compound & space group & case & functional & remark & result \\
\hline
β-NaFeO2-type LiGaS$_{2}$ & - & - & PBE & doubtful: it includes the strain energy of another functional's geometry & formation energy -1.03 eV per atom \\
AlScHf$_{2}$O$_{7}$ & C2 & - & MACE-MPA-0+D3(BJ) (machine-learned potential) & - & shear modulus (Hill average) 72.02 GPa; Young's modulus (Hill average) 186.1 GPa; Poisson's ratio (Hill average) 0.292; longitudinal speed of sound in a polycrystal 6.117 km/s; transverse speed of sound in a polycrystal 3.315 km/s; elastic Debye temperature 475.1 K \\
BaSrRu$_{2}$O$_{6}$ & P4/mmm & - & PBE & - & lattice constant a 4.004 Å; lattice constant c 8.000 Å; density 6.772 g/cm³; mean distance to the nearest neighbour 2.158 Å \\
TaV$_{3}$O$_{8}$ & Cmmm & +0.8% biaxial strain in the (100) plane & PBEsol & doubtful: the average over energy may be far from the value at the Fermi level itself, and can even change the other way & density of states within about 0.4 eV of the Fermi level 0.443 states/eV per atom; spin polarisation near the Fermi level 91.96 % \\